Computed values

r2SCAN meta-GGA run on MgCd2HgS4 (Pm) finished: smallest first-neighbour distance of magnesium = 2.452 Å, longest center-to-vertex distance in the Mg coordination polyhedron = 2.468 Å